Calculated properties

We ran DFT-PBEsol on t-phase HfO₂ (space group P42/nmc) with 18.8 cation% Ti (zero pressure, one Hf₂₆Ti₆O₆₄ SQS) (remark: not checked against measurements; the tetragonal cell is distorted, and is tetragonal only on average; the cell is held, and may deform if free) and found that its mean optical permittivity is 5.44.